Computed values

At the HSE06 on r2SCAN+rVV10 geometries level, monoclinic Hf₀.₅Zr₀.₅O₂, space group P21/c, doped with barium (3.12% of cation sites) and containing 1.56% compensating oxygen vacancies (clamped to the polar phase's (111) plane at +1% biaxial strain, in its own lowest orientation, one quasi-random Zr16Hf15BaO63 cell) (remark: not checked against measurements) shows a total energy relative to the ferroelectric orthorhombic (Pca2_1) film of 32.9 meV per formula unit.

At the harmonic transition-state theory on r2SCAN+rVV10//rev-vdW-DF2 level, the surface reaction SiH₂Cl₂* → SiHCl₂* + H* on the (110) face of CsCl-type RuSi with mixed Ru–Si termination and 16.5 preadsorbed Ru per nm² (0.97 nm² cell) (remark: the same calculation in rev-vdW-DF2 missed its lab check on clean surfaces' barriers; the surface itself rearranges; the program warned about an electronic state; no saddle was found on the path; further bonds break past the saddle) shows a log10 of the reaction probability per incident gas molecule at 300 °C of 0.0.

At the DFT (r2SCAN) level, a free-standing 1.19 nm thick (110) film of ZrSi2 [Cmcm] (20 atomic layers, both faces Si-terminated and cut 0.37 Å above the next Si layer) (remark: not checked against measurements) shows an energy per atom relative to the bulk crystal at 0 K (excess atoms referenced to diamond-structure Si) of 0.300 eV per atom and a surface energy per nominal area at 0 K (excess atoms referenced to diamond-cubic Si) of 1.71 J/m2.

According to hybrid DFT (HSE06), a defect pair of a Sn dopant on a Ga site and an O interstitial (Sn_Ga–Oᵢ) in monoclinic Ga₂O₃ (charge 0, spin 1/2, on the Ga site with 6 O at a mean 2.00 Å, about C1 symmetry, nucleus: O with 2 Ga at 2.01 to 2.22 Å, 2 O at 2.11 to 2.15 Å and 1 Sn at 2.20 Å, part of the defect and with the most spin) (remark: this charge is never the stable one) has a ¹⁷O isotropic hyperfine coupling constant of -35.2 MHz, an electron–nuclear dipolar coupling constant T for ¹⁷O (A∥ = A_iso + 2T) of -110 MHz, an e²qQ/h for ¹⁷O of -9.64 MHz, an asymmetry of the EFG tensor of 0.45, a N↑ − N↓ in the atom's Voronoi cell of 0.654 electrons and a PAW-sphere s spin population of the atom of 0.009 electrons.

According to DFT (r2SCAN), F on O's site in amorphous In-Ga-Zn oxide (In:Ga:Zn = 3:1:1) (at an O site originally bonded to Ga at 1.87 Å, In at 2.18 Å, In at 2.25 Å, In at 2.30 Å, Fermi level at the conduction band minimum, against ½F2 and ½O2) (remark: a learned potential made the glass; not checked against measurements; one site in one model) has a formation energy in charge state +1 of -1.03 eV.

At the hybrid DFT (HSE06) level, a defect pair of a C-on-Si antisite and a vacancy on the Si sublattice (C_Si–V_Si) in 3C-SiC [#216] (3C polytype, charge -1, spin 3/2, about Cs symmetry, nucleus: C with 1 C at 1.57 Å and 2 Si at 1.89 Å, with the most spin) shows a smallest-magnitude principal component of the carbon-13 HFC tensor of 22.1 MHz, an intermediate-magnitude principal value of the ¹³C hyperfine tensor of 23.2 MHz, a principal ¹³C hyperfine coupling constant of largest magnitude of 87.5 MHz and a core-polarization contribution to the ¹³C isotropic hyperfine coupling constant of -25.3 MHz.

At the HSE06-D3(BJ)//r2SCAN+rVV10 level, the reaction SiH2Cl* → SiH2* + Cl* (decomposition of an adsorbed fragment; the group's Cl moves to a surface Si atom that is three or more bonds from its site, and its Si atom bonds to a surface Si atom that is two bonds from its site) at the two atoms of one dimer (Si-SiH2Cl and Si-Cl) on otherwise clean Si(001)-2×1 with one Ge atom in the nearest like top site not bonded to the site (2.36 nm² cell) (remark: not checked against measurements; a state with two lone dangling bonds may have a lower, spin-polarized form; the reference surface relaxed to a lower form) shows a ΔE_rxn of -0.47 eV.

At the r2SCAN+rVV10 level, the band of the Si-O stretch of OH bonded to Si (mixed with the motion of the slab's own bonds; 3 modes per cell) at the reacting site after the step Hf-O-H* + ZnEt2 → Hf-O-ZnEt* + C2H6 (earlier: HfCl4 binds at O-H and loses Cl as HCl, then H2O replaces the grafted group's Cl with OH, releasing HCl (three times)) on OH-terminated α-cristobalite SiO₂(101) with 4.9 single Si-OH groups per nm² (1.6 nm² cell) (remark: such values missed their lab check in r2SCAN+rVV10; the product may have lower forms) shows a harmonic vibrational frequency (intensity-weighted average) of 946 1/cm and a harmonic band position after H → D exchange of 946 1/cm.

At the RPBE on rescaled r2SCAN geometries level, interstitial C in MoP [P-6m2] (most stable site, C taken from diamond) (remark: not checked against measurements) shows a heat of solution without zero-point correction of 3.69 eV.

At the r2SCAN+rVV10 on r2SCAN geometries level, cleavage fracture on a (111) plane decorated with P_Si substitutional defects in cubic Si [#227] (3.9 P per nm² or 1 per 2 primitive cells of the plane, neutral cell, cut between atomic planes 2.36 Å apart) (remark: not checked against measurements) shows a change in work of separation per P solute atom vs. the undoped crystal, without surface relaxation of -1.55 eV, a rigid-block cohesive strength estimated at the separation of maximum traction in r2SCAN of 18.0 GPa and a relative change in peak traction compared with the pure crystal, estimated at the r2SCAN peak opening of -20.7 %.

At the PBEsol ΔSCF on r2SCAN+rVV10 geometries level, a C atom (in C2H6In; bonded to 3 H and In; one of 2 alike) of the adsorbed product of the step O-H* + InMe3 → O-InMe2* + CH4 on GaAs(110) with one OH on each surface Ga atom and one H on each surface As atom (coverage 0.74 per nm²) (remark: its lab check passed, but had no case like this; the surface is metastable, as it has a lower form; the product may have lower forms) shows an E_B(C 1s) (adsorbate-free surface E_vac = 0, calibrated to one experimental line) of 288.31 eV.

At the ωB97X-D3(BJ) level, gas-phase ligand exchange between TaH₂Cl₃ and SiH₄ to form TaH₃Cl₂ and SiH₃Cl shows a first reactant's reacting Ta–Cl bond length of 2.28 angstrom, a Mayer bond order of the reacting Ta-Cl bond in the first reactant of 1.21, a Hirshfeld atomic charge on tantalum in reactant 1 of 0.57 e, a Si–H bond length (reacting bond, second reactant) of 1.48 angstrom, a MBO(Si–H) for the reacting bond in the second reactant of 0.96 and a Hirshfeld charge at the Si center of the second reactant of 0.29 e.

According to DFT (r2SCAN), an In atom (bonded to 5 O; 3.59 Å from the defect) at an O vacancy holding two H (charge 0; as two H on metals; the missing O was bonded to 1 In and 3 Zn; nearest metals Zn at 1.9 Å, Zn at 2.0 Å, In at 2.1 Å, Zn at 2.7 Å and Zn at 2.9 Å) in In-Zn-O in the amorphous phase (In:Zn at. ratio 1:2) (remark: not checked against measurements; a learned potential made the glass; with the core hole its sign may differ) has an initial-state In 1s binding energy relative to the average for indium in the defect-free film of 0.23 eV and an initial-state In 1s core-level shift (CLS) from the same atom's binding energy in the pristine structure of 0.15 eV.

At the G0W0@ωB97X-D3(BJ)//ωB97X-D3(BJ) level, gaseous Ru(C4H6)(CO)3 (name: (butadiene)tricarbonylruthenium) (remark: not checked against measurements) shows a binding energy of occupied level 19, counted from the highest, with levels of like energy grouped of 34.6 eV.

According to DFT (r2SCAN), a freestanding (100) thin film (t = 5.01 nm) of cubic Ir [#225] (26 atomic layers, 300 K, current along [011], by projection on atomic spheres) has a relative contribution of atomic layer 13 from the top to the ballistic conductance of 3.8 %.

At the DFT (r2SCAN) level, an O atom (bonded to 1 Ga and 3 Zn; 2.49 Å from the defect) at an O vacancy holding one H (charge -1; as H on metal; the missing O was bonded to 2 Ga and 2 Zn; nearest metals Ga at 1.1 Å, Ga at 1.7 Å, Zn at 2.3 Å, Zn at 2.4 Å and Zn at 3.5 Å) in Ga-Zn-O in the amorphous phase (Ga:Zn at. ratio 1:1) (remark: not checked against measurements; a learned potential made the glass; metals trap two of the electrons; without the cell's charged background, about 0.2 eV higher per unit of positive charge; with the core hole its sign may differ) shows an initial-state O 1s binding energy relative to the average for oxygen in the defect-free film of 0.11 eV and an initial-state O 1s core-level shift (CLS) from the same atom's binding energy in the pristine structure of -0.02 eV.